{"formula": "reorganized amorphous SiO2 surface with free OH sites after HF adsorption to a coverage of 0.7 nm⁻²", "case": "surface area of 1.45 nm² per cell", "xc": "RPBE//r2SCAN+rVV10", "remark": "a rebuilt layer, which a real surface needn't reach; one patch of a glass that a learned potential made", "shift of the vacuum level from the unmodified surface, relative to the potential deep in the slab [eV]": 0.08}
{"formula": "initially unpassivated, dimerized germanium (100) in the buckled p(2×2) structure, after adsorbing 7.8 chlorine atoms per nm²", "case": "surface area of 1.28 nm² per cell", "xc": "r2SCAN+rVV10", "remark": "a rebuilt layer, which a real surface needn't reach; this method missed its lab check on level shifts", "shift of the vacuum level from the unmodified surface, relative to the potential deep in the slab [eV]": 1.38}
{"formula": "hydroxylated bixbyite Y2O3(111) [3.1 bridging OH nm⁻², 1.0 OH nm⁻² → Br]", "case": "surface area of 1.94 nm² per cell", "xc": "r2SCAN+rVV10", "shift of the vacuum level from the unmodified surface, relative to the potential deep in the slab [eV]": 0.78}
{"formula": "initially bare α-Al2O3(1-102), after replacing 6.6 O per nm² by 2 Br each", "case": "1.22 nm² cell", "xc": "r2SCAN+rVV10", "remark": "a rebuilt layer, which a real surface needn't reach", "shift of the vacuum level from the unmodified surface, relative to the potential deep in the slab [eV]": 1.83}
{"formula": "pristine p(2×2)-reconstructed Si0.5Ge0.5(100) slab with tilted dimers after Cl adsorption at 3.3 per nm²", "case": "surface area of 1.23 nm² per cell", "xc": "r2SCAN+rVV10", "remark": "one random arrangement of the alloy; this method missed its lab check on level shifts", "shift of the vacuum level from the unmodified surface, relative to the potential deep in the slab [eV]": 0.60}
{"formula": "diamond(100)-(2×1) whose dimer atoms each carry one H, with 4.0 HF adsorbed per nm²", "case": "surface area of 1.01 nm² per cell", "xc": "r2SCAN+rVV10", "remark": "a rebuilt layer, which a real surface needn't reach; this method missed its lab check on level shifts", "shift of the vacuum level from the unmodified surface, relative to the potential deep in the slab [eV]": 0.83}
{"formula": "restructured fluorinated hexagonal-La2O3(0001) slab with F, after HF adsorption at 1.7 per nm²", "case": "surface area of 1.20 nm² per cell", "xc": "rev-vdW-DF2//r2SCAN+rVV10", "remark": "a rebuilt layer, which a real surface needn't reach", "shift of the vacuum level from the unmodified surface, relative to the potential deep in the slab [eV]": 0.06}
{"formula": "(10-10)-oriented β-Si3N4 with HBr adsorbed on its bare surface to an areal density of 0.8 nm⁻²", "case": "surface area of 1.32 nm² per cell", "xc": "r2SCAN+rVV10", "remark": "a rebuilt layer, which a real surface needn't reach", "shift of the vacuum level from the unmodified surface, relative to the potential deep in the slab [eV]": -0.16}
{"formula": "Si(111) slab with I surface coverage of 1.3 atoms per square nanometre, built from the bare (2×2) surface with adatoms and rest atoms", "case": "surface area of 1.53 nm² per cell", "xc": "r2SCAN+rVV10", "remark": "a rebuilt layer, which a real surface needn't reach; this method missed its lab check on level shifts", "shift of the vacuum level from the unmodified surface, relative to the potential deep in the slab [eV]": 0.09}
{"formula": "0.9 HCl nm⁻² on initially bare 4H-SiC(11-20)", "case": "surface area of 1.07 nm² per cell", "xc": "rev-vdW-DF2//r2SCAN+rVV10", "remark": "r2SCAN+rVV10 missed its lab check on level shifts", "shift of the vacuum level from the unmodified surface, relative to the potential deep in the slab [eV]": 0.06}
{"formula": "initially bare rutile GeO2(110), after replacing 1.9 O per nm² by S", "case": "surface area of 1.07 nm² per cell", "xc": "HSE06//r2SCAN+rVV10", "remark": "sensitive to the slab's thickness", "shift of the vacuum level from the unmodified surface, relative to the potential deep in the slab [eV]": -0.04}